Cs2Se2 in Immm
functional: r²SCAN+rVV10
bulk modulus: 13 GPa

Fe8Ir (11-20) surface in R-3, slab: large
functional: DFT-r2SCAN
adsorption energy of O by r2SCAN: -0.83 eV

Y2IrGe (001) surface in P2_1/m
functional: DFT-r2SCAN
work function: 2.69 eV

Pd5CuAs (112) surface in P4/mmm
functional: the study of adsorption in BEEF-vdW (on RPBE's structures)
spread of the adsorption energy of H over BEEF-vdW's ensemble: 0.11 eV
spread of the adsorption energy of CO over BEEF-vdW's ensemble: 0.19 eV
spread of the adsorption energy of H less that of CO over BEEF-vdW's ensemble: 0.12 eV

Nd3Ag4Sn4 (011) surface in Immm
functional: DFT-r2SCAN
surface energy: 1.00 J/m²

Mn3Fe8Si5 in Pm-3m
functional: DFT-r2SCAN
shear modulus: 150 GPa
Young's modulus: 372 GPa

YIn2Te4 in R-3m
functional: rev-vdW-DF2
net moment: 0.00 μB per atom

In2SnS in I-42d
functional: HSE06+D3
volume: 29.6 Å³ per atom

CsTlO2 (11-21) surface in P6_3/mmc
functional: DFT-r2SCAN
ionization potential: 3.39 eV

La3Si in Pnma
functional: DFT-r2SCAN
density: 5.61 g/cm³
energy above competing phases: 1 meV/atom
cohesive energy: 4.56 eV/atom
states at Fermi level: 0.62 per eV per atom

Zr2AuSb3 in P-4m2
functional: r²SCAN+rVV10
volume: 25.6 Å³ per atom

Zn3BeSe4 in I-42m
functional: DFT (LDA)
binding energy of a hydrogen-like donor: 21.0 meV
orbital radius of a hydrogen-like donor: 35.9 Å
static permittivity that screens a point charge: 9.5